GGA-PBEsol gives Au$_{4}$Ga$_{3}$La$_{2}$Sb (#115) a DOS near E$_{F}$ (about ±0.4 eV) of 0.490 states/eV per atom.

GAM gives C$_{2}$N$_{5}$Zr$_{7}$ (#12) a DOS near E$_{F}$ (about ±0.4 eV) of 0.284 states/eV per atom.

HISS predicts that the (100) surface of OSr$_{2}$Te (#63) (10.6-Å-thick slab) has an ionisation energy of 4.12 eV.

PBEsol+SOC gives benitoite-type BaO$_{9}$Si$_{4}$ a calculated largest eigenvalue gap in the neighborhood of the Fermi level of 4.392 eV and a calculated highest occupied to lowest unoccupied eigenvalue gap of 4.392 eV.

HISS predicts that the (110) surface of Cd2ZnSSe2 (Cmc21) (12.4 Å film) has a calculated bandgap energy of 2.20 eV.

r²SCAN predicts that Cd6MgZnS8 (Pm) (remark: doubtful: it includes the strain energy of another functional's geometry) has a ΔE$_{mix}$ vs. R3m Cd$_{3}$ZnS$_{4}$ and R3m Cd$_{3}$MgS$_{4}$ of 0.064 meV per atom.

GGA-PBEsol predicts that CoH$_{6}$LiNa$_{2}$ (#225) has an average electron effective mass of 0.86 m_e.

r²SCAN gives KRuS3 (R-3m) a ΔH$_{f}$ of -0.69 eV atom⁻¹.

GGA-PBEsol predicts that manganese substituting for iron (6-fold site) in Al$_{4}$Fe$_{7}$Ge$_{6}$ (#229) (substitution level 1/14) (remark: doubtful) has a total magnetic moment per cell of 17.86 μB.

PET-OMat-S (machine-learned potential) gives GeNb$_{2}$Si$_{5}$Ti (#5) a shear sound speed (polycrystalline) of 4.508 km s⁻¹ and a θ$_{D}$ from elastic constants of 603.1 K.

HSE predicts that the (10$\bar{1}$0) surface of LaMgPd (#189) (13.2-Å-thick slab) has a DOS near E$_{F}$ (about ±0.2 eV) of 0.679 states/eV per atom.

vdW-DF gives the (001) surface of BiGaO$_{3}$ (#54) (9.9-Å-thick slab) (remark: doubtful: it includes the strain energy of another functional's geometry) an E$_{surf}$ of 1.33 J m-2.